Q: What does r²SCAN give for the (1 1 0) surface of cassiterite (tin dioxide)?
A: The surface energy γ is 1.35 J/m2.

Task: estimate the r²SCAN result for a Zn5Ni4La2(1 3 3) slab (space group Fmmm, No. 69) (treated as non-magnetic).
Answer: surface energy γ 1.16 J/m2

Q: What does r²SCAN give for the (112) surface of Re2Be (space group I4/mcm)?
A: The surface energy γ is 3.77 J/m2.

Q: What does r²SCAN give for a V2Ta Laves phase(1 1 1) slab (space group Fd-3m, No. 227)?
A: The surface energy γ is 2.92 J/m2.

Q: What does r²SCAN give for an Ir3CaB2(30-31) slab (space group P6/mmm, No. 191)?
A: The surface energy γ is 2.18 J/m2.

Task: estimate the r²SCAN result for a Mn23B6(1 1 1) slab (space group Fm-3m, No. 225).
Answer: surface energy γ 1.94 J/m2

Task: estimate the r²SCAN result for the (100) surface of Mg4Rh7P6 (space group Im-3m).
Answer: surface energy γ 1.57 J/m2

Q: What does r²SCAN give for an Ir2Fe3(1 0 3) slab (space group I4/mmm, No. 139)?
A: The surface energy γ is 2.48 J/m2.